Calculated properties

formula & symmetry & method & remark & highest-frequency Γ mode without LO–TO splitting [cm-1] \\
\hline
β-HfMo$_{2}$O$_{8}$ & No. 15 & HSE06 & without LO-TO splitting & 1073 \\